DFT results

formula	method	result
Σ17(410) CSL boundary of Cu	PET-MAD (a learned potential)	grain boundary excess energy 0.957 J/m^2; volume expansion per unit boundary area 0.257 Å
a Σ5 twist (100) grain boundary in Mo	PET-MAD (a learned potential)	grain boundary excess energy 2.10 J/m^2; volume expansion per unit boundary area 0.124 Å
Ru (202̄1) grain boundary	PET-MAD (a learned potential)	grain boundary excess energy 0.824 J/m^2; volume expansion per unit boundary area 0.114 Å
Σ = 11 (113) boundary in rhodium	DFT (r2SCAN)	grain boundary excess energy 0.501 J/m^2; volume expansion per unit boundary area 0.121 Å; specific resistance γ_R 0.1914 fΩ m²